Computed values

crystal, method, remark, result
"crystalline Hf3NbN4–a-ZrO2 interface, with 4.5 interfacial O atoms per nm²", r2SCAN with HSE06 band edges, a learned potential made the glass; doubtful, φBp 3.669 eV
RuSb/Ge(110) metal-semiconductor junction, r2SCAN with HSE06 band edges, this method failed its lab check, φBn 0.55 eV; φBp 0.10 eV